First-principles data

PBEsol+D3 predicts that the (112̄0) facet of intermetallic InGa₄Bi (space group P6/mmm) (7.1 Å film) (remark: doubtful: it includes the strain energy of another functional's geometry) has a surface energy of 0.65 J/m². vdW-DF predicts that the (101) surface of Sc3RhCo2 (space group P4/mmm) (11.8 Å film) (remark: doubtful) has a density of states within about 0.2 eV of the Fermi level of 0.625 states/eV per atom. DFT-LDA predicts that Ni5Al3 (space group Cmmm) has a density of states within about 0.4 eV of the Fermi level of 0.435 states/eV per atom. r2SCAN meta-GGA predicts that C substituting for N (site 1 of 4) in GaAl2N2P (space group P3m1) (6.25% C) has a lattice constant a of 3.341 Å, a lattice constant c of 16.71 Å, a mean distance from the doped site to its 4 nearest neighbours of 1.970 Å and a change in volume per atom of -0.415 %.